At the CCSD(T) (Psi4, basis: cc-pV(T+d)Z) level, H3Si–Cl bond activation via CF2 insertion shows an insertion barrier of 58.38 kJ/mol.